| Crystal | Space group | Method | Band gap pressure coefficient [meV/GPa] | Calculated ∂Eg/∂(ln V) [eV] | Calculated derivative of the smallest direct gap with respect to ln V [eV] | K [GPa] |
|---|---|---|---|---|---|---|
| NbBiO4 | I41/a, no. 88 | r²SCAN | -33.2 | 4.08 | 3.20 | 123 |